DFT-r2SCAN gives C on Si's site next to F on O's site in α-quartz SiO2 in P3221 (charge 0, C1 symmetry, atom: the defect's F, with 1 Si as neighbours) an on-site force constant along the stiffest axis (all other atoms fixed) of 37.0 eV/Å², a middle eigenvalue of the on-site force-constant matrix with all other atoms held fixed of 3.80 eV/Å² and an on-site force constant along the softest direction (all other atoms fixed) of 3.62 eV/Å².